{"compound": "(10-10) ordered Ta0.5Nb0.5N surface", "space_group": "P-62m", "system": "14.6 Å film", "method": "r2SCAN meta-GGA", "near-Fermi-level density of states (DOS, window half-width ≈ 0.2 eV) [states/eV per atom]": 0.308}
{"compound": "Ta7Mo", "space_group": "Im-3m", "system": "neutral Ta-site vacancy (V(Ta)) (next to 8 Ta), 32-atom cell, Ta-rich", "method": "DFT (PBEsol)", "formation energy [eV]": 2.98}